{"compound": "tetragonal tungsten dioxide (WO2)", "space_group": "I4_1/a, tetragonal", "method": "WC", "computed band gap [eV]": 0.0}
{"compound": "cubic Ba3GeO5", "space_group": "P-43m, cubic", "method": "OFR2", "volume [Å³/atom]": 19}
{"compound": "tetragonal UNi2Ge2", "space_group": "I4/mmm, tetragonal", "system": "ε_biax = +1% in the (100) plane", "method": "DFT-HSE06", "net moment [μB/atom]": 0.0}
{"compound": "orthorhombic YSeCl", "space_group": "Pmmn, orthorhombic", "system": "at the lattice parameters of YSCl", "method": "MN15", "computed smallest direct gap [eV]": 4.391}
{"compound": "orthorhombic WIrO4", "space_group": "Cmmm, orthorhombic", "system": "ε_biax = +0.5% in the (100) plane", "method": "PET-OMAD-S (machine-learned potential)", "energy relative to the unstrained cell [meV/atom]": 0.993, "mean in-plane stress, positive in tension [GPa]": 2.804}
{"compound": "cubic TiMo3", "space_group": "Fm-3m, cubic", "method": "EAM (force field)", "volume [Å³/atom]": 16}
{"compound": "tetragonal RbAgF3", "space_group": "I4/mcm, tetragonal", "method": "DFT (LDA)", "remark": "doubtful: it includes the strain energy of another functional's geometry", "energy of formation [eV/atom]": -2.1}
{"compound": "triclinic C4H6N4O3S2", "space_group": "P-1, triclinic", "system": "P = 2 GPa", "method": "HISS", "remark": "doubtful", "hole mass (harmonic mean over directions) [m_e]": 6.465}
{"compound": "NdCuSn3", "space_group": "I4mm", "method": "HSE12", "remark": "not the ground state", "computed band gap [eV]": 0.0}
{"compound": "orthorhombic Pb4Sn3S7", "space_group": "Imm2, orthorhombic", "method": "rev-vdW-DF2", "remark": "doubtful: it includes the strain energy of another functional's geometry", "energy of formation [eV/atom]": -0.6}
{"compound": "orthorhombic In3Al2N4As", "space_group": "Imm2, orthorhombic", "system": "ε_biax = +0.8% in the (001) plane", "method": "DFT-r2SCAN", "density of states within about 0.2 eV of the Fermi level [states/eV per atom]": 0.080, "energy relative to the unstrained cell [meV/atom]": 0.908, "mean in-plane stress, positive in tension [GPa]": 1.215}
{"compound": "Y2Si2O7", "space_group": "P21/m", "system": "+1% biaxial strain in the (010) plane", "method": "DFT-r2SCAN", "energy relative to the unstrained cell [meV/atom]": 1.229, "mean in-plane stress, positive in tension [GPa]": 1.797}